First-principles data

Sc2Se2Te (Cm) by r2SCAN0 => computed bandgap 1.9 eV
chalcopyrite silver indium disulfide, P_In, 1 in 8 by PET-OMAD-S (machine-learned potential) => energy of substitution 2.3 eV
calcium pyrovanadate (C2/m), (110) face, 11.2 Å film by hybrid DFT (HSE06) => mean NN distance 1.796 Å, distance between the top and bottom atomic planes of the slab 10.13 Å, smallest interatomic separation 1.660 Å
TaMoSe4 (Pm) by r2SCAN+D3(BJ) => E_f -0.8 eV/atom
Lu5SbTeO12 (P1) by SOGGA11 (remark: doubtful: it includes the strain energy of another functional's geometry) => formation energy referenced to the R-3 phases of Sb6TeO12 and Lu6TeO12 28.03 meV/atom
TiTa3Nb2C3 (P3m1) by DFT (r2SCAN) => length of lattice vector a 3.104 Å, c-axis length 14.86 Å
Sr3Fe2SnO9 (P-3), neutral V_Sr (site 1 of 2), 45-atom cell, from the pure elements by hybrid DFT (HSE06) (remark: doubtful: it includes the strain energy of another functional's geometry) => E_f 9.9 eV
MgPb4Se5 (C2/m) by PET-OMAD-S (machine-learned potential) => average volume per atom 27 A^3/atom
Au5Cu (P-62m), (10-10) face, 17.0 Å film by HSEsol => E_vac − EF 5.0 eV
Au5Ag2 (C2/c), (001) surface, 14.9 Å film by hybrid DFT (HSE06) (remark: doubtful: it includes the strain energy of another functional's geometry) => surface energy 1.0 J m⁻²
Zr4Ta2SiC4 (C2/m) by DFT-PBEsol => E_f -0.6 eV/atom
PbFAt (P4/nmm), 2D form, 1 layer by hybrid DFT (HSE06) => computed bandgap 2.5 eV
LaAl2Sn2 (Fmmm) by DFT-PBEsol => electronic DOS in a window of about ±0.4 eV centered on the Fermi energy 0.690 states/eV per atom
Pt5Ni4Cu (P4/mmm), (110) surface, 7.6 Å film by DFT (r2SCAN) => total magnetic moment per atom 0.6 μ_B/atom
Ra2ScPtO6 (Fm-3m) by DFT (r2SCAN) => length of lattice vector a 8.260 Å
Ba2ZrMnO6 (Fm-3m) by DFT-PBEsol (remark: not the ground state) => E_f -2.9 eV/atom
Pd9AgSn2 (P4/mmm), Co_Pd (site 2 of 4), 1 in 18 by MACE-MPA-0 (machine-learned potential) => energy of substitution 1.1 eV
Zr3Sb4 (I4/mmm), Nb substituting for Zr (14-fold site), 1 in 15 by mBEEF (remark: doubtful: it includes the strain energy of another functional's geometry) => energy of substitution 1.5 eV
InGaAl2B2Sb6 (P1) by SevenNet-0 (machine-learned potential) => E_f 0.2 eV/atom
Zr4RuAlC2 (P-6m2), (11-20) surface, 8.1 Å film by MS1 (remark: doubtful: it includes the strain energy of another functional's geometry) => surface energy 1.9 J m⁻²
ZrNbSnS6 (P3m1), Se_S (site 5 of 6), 1 in 24 by OFR2 => electronic DOS in a window of about ±0.4 eV centered on the Fermi energy 0.274 states/eV per atom
TaNbSi3C5 (P3m1) by HISS => electronic DOS in a window of about ±0.4 eV centered on the Fermi energy 0.213 states/eV per atom
MgTiIrPt (I-4m2) by r2SCAN+SOC => electronic DOS in a window of about ±0.2 eV centered on the Fermi energy 0.287 states/eV per atom, average Fermi velocity 6.258 10⁵ m/s
Ag2Cu4BiAsSe8 (Amm2) by PET-OMat-S (machine-learned potential) => isotropic shear modulus μ (Hill approximation) 13.79 GPa, isotropic Young's modulus in the Voigt–Reuss–Hill (VRH) scheme 38.12 GPa, frequency of the highest optical mode at Γ in the computed cell 197.3 1/cm, formation energy referenced to the I-42m phases of AgCu2AsSe4 and AgCu2BiSe4 9.192 meV/atom, Poisson's ratio νH in the Hill approximation 0.382, polycrystalline longitudinal sound velocity 3.515 km/s